Computed values

We ran r2SCAN+rVV10 on the reaction Ge2H6(g) → Ge2H5* + H* (dissociative adsorption) at two top atoms that face each other across a trough (bare Si and bare Si) on hydrogen-passivated silicon (110) surface outside the reaction site (slab model with a 1.25 nm² lateral cell) (remark: this method missed its lab check on barriers; a barrierless path may exist) and found that its activation energy with respect to the adsorbed reactant is 0.06 eV, its apparent barrier referenced to separated reactants is -0.26 eV, its backward reaction barrier is 2.39 eV and its overall energy barrier (largest rise from any state to a later one) is 0.06 eV.
When an F atom (in F4W; bonded to W; F-W 1.84 Å) of the adsorbed product of the step WF5* → WF4* + F* (earlier: WF6 dissociates at its bond to F) on clean monoclinic HfO2(-111) surface (adsorption density 0.76 nm⁻²) is calculated with r2SCAN+rVV10 (remark: the product may have lower forms), the height above the topmost non-hydrogen atom of the adsorbate-free surface is 1.9 Å.